First-principles data

Q: What does GW (G₀W₀@HSE06) give for InSc2Al4N7 (R3m) (+1% biaxial strain in the (0001) plane)?
A: The theoretical smallest direct gap is 3.045 eV.

Q: What does TASK give for MgCu₂TiTe₄ (I4̄, #82)?
A: The theoretical smallest direct gap is 1.280 eV.